Calculated properties

We ran HSE06 on Ge2TeSeS5 (space group Cm, monoclinic) (remark: doubtful: it includes the strain energy of another functional's geometry) and found that its ΔE_f is 0.0 eV atom⁻¹.
When Li3Ce2C4O12F (space group P63/mmc) is calculated with HISS, the largest local spin magnetic moment μ_spin is 0.934 μ_B.
We ran optB88-vdW on the (010) surface of yttrium iridium germanide Y2IrGe (space group P2_1/m, monoclinic) (8.2 Å thin film) (remark: doubtful: it includes the strain energy of another functional's geometry) and found that its surface energy γ is 1.4 J/m^2.
We ran r2SCAN+D3(BJ)-ATM on the (11-20) surface of titanium molybdenum gallium carbide TiMo3Ga2C2 (space group P3m1, trigonal) (6.1 Å thin film) and found that its work function φ is 3.8 eV.
We ran SevenNet-0 (machine-learned potential) on Al3PAs2 (space group Cmc2_1, orthorhombic) and found that its lowest q = 0 optical phonon frequency ν_opt (minus sign if imaginary) is 90.53 cm⁻¹.
We ran r²SCAN on Au substituting for Ag in Ag3Te (space group Pm-3m) (1 in 24) and found that its cell length a is 4.318 angstrom, its mean dopant–neighbour distance over the 12 closest atoms is 3.042 angstrom and its volume change per atom is 0.123 %.
When HfZrNb2S8 (space group C2/m) is calculated with r2SCAN+D3(BJ), the cell length a is 24.22 angstrom, the unit-cell parameter b is 3.515 angstrom and the lattice parameter c is 6.089 angstrom.
When Sr-site La (next to 2 Mg and 5 Zn) in Sr4MgZn3 intermetallic (space group Pmm2, orthorhombic) (on 1 of 16 sublattice sites) is calculated with r²SCAN, the cell length a is 4.670 angstrom, the unit-cell parameter b is 4.716 angstrom, the lattice parameter c is 12.00 angstrom, the mean dopant–neighbour distance over the 7 closest atoms is 3.374 angstrom and the volume change per atom is -0.944 %.
We ran r2SCAN+D4 on the strontium indium phosphide Sr3In2P4 (space group Pnnm, orthorhombic) and found that its computed lowest direct band-gap energy E_dir is 1.002 eV.
When In3P2Sb (space group P2_1, monoclinic) is calculated with HSE06, the computed widest DOS gap near the Fermi level E_F is 0.738 eV and the computed highest occupied to lowest unoccupied eigenvalue gap is 0.738 eV.
We ran r2SCAN+rVV10 on the (010) surface of Ca3Zn (space group Pnma) (5.0 Å film) and found that its surface energy γ is 0.6 J/m^2.
We ran HISS on the (11-20) surface of cadmium mercury telluride Cd3HgTe4 (space group P3m1, trigonal) (4.6 Å thin film) and found that its valence band maximum below the vacuum level is 6.2 eV.
As measured, undoped InGaZnO4 (phase not stated) has a band gap of 3.4 eV. When Rh substituting for Zn in InGaZnO4 (space group R3m) (1 in 7) is calculated with HSE06 (remark: doubtful), the computed widest DOS gap near the Fermi level E_F is 1.181 eV and the net spin magnetic moment per cell is 1 μ_B.
When the (100) surface of Au3Ag4Sn2 intermetallic (space group C2/m, monoclinic) (8.9 Å thin film) is calculated with r²SCAN (remark: doubtful), the density of states within about 0.2 eV of the Fermi energy is 0.275 states/eV per atom.
We ran PET-OMAD-S (machine-learned potential) on the (100) surface of beryllium cadmium sulfide BeCd3S4 (space group I-42m, tetragonal) (5.6 Å thin film) and found that its surface energy γ is 1.1 J/m^2.
When YZr3C2S2 (space group P3m1) is calculated with N12, the density of states within about 0.4 eV of the Fermi energy is 0.307 states/eV per atom.
We ran r²SCAN on Al2PAs (100) (space group Pmn2_1, orthorhombic) (3.9 Å thin film) and found that its valence band maximum below the vacuum level is 6.1 eV.
When W-site Nb in lead cobalt tungsten oxide Pb2CoWO6 (space group C2/m, monoclinic) (on 1 of 4 sublattice sites) is calculated with r²SCAN (remark: not the ground state), the cell length a is 9.678 angstrom, the unit-cell parameter b is 5.649 angstrom, the lattice parameter c is 5.709 angstrom, the mean dopant–neighbour distance over the 6 closest atoms is 1.995 angstrom and the volume change per atom is -0.264 %.
We ran r2SCAN+SOC on the (11-20) surface of palladium tin selenide PdSnSe2 (space group R-3m, rhombohedral) (7.9 Å thin film) and found that its work function φ is 4.6 eV.
When the (100) surface of lanthanum zinc arsenide LaZnAs2 (space group P4/nmm, tetragonal) (8.1 Å thin film) is calculated with GGA-PBEsol, the surface energy γ is 0.7 J/m^2.
When Fe substituting for Mn in MnTe2 (space group Pa-3) (1 in 8) is calculated with GGA-PBEsol (remark: doubtful), the cell length a is 6.285 angstrom, the mean dopant–neighbour distance over the 6 closest atoms is 2.567 angstrom and the volume change per atom is -0.292 %.
We ran GGA-PBEsol on Pd-site Fe (site 4 of 4) in Zr2Pd9Zn intermetallic (space group P4/mmm, tetragonal) (on 1 of 36 sublattice sites) and found that its cell length a is 3.940 angstrom, its lattice parameter c is 11.72 angstrom, its mean dopant–neighbour distance over the 12 closest atoms is 2.746 angstrom and its volume change per atom is -0.238 %.
We ran r2SCAN+SOC on the (110) surface of Y2PtIn intermetallic (space group P4/mmm, tetragonal) (7.5 Å thin film) and found that its computed E_gap is 0.0 eV.
When neutral Sc on the Al site (site 2 of 2) in scandium indium aluminum nitride ScInAlN3 (space group P3m1, trigonal) (relative to the pure elements, supercell of 36 atoms) is calculated with LDA (remark: doubtful: it includes the strain energy of another functional's geometry), the formation energy is -1.2 eV.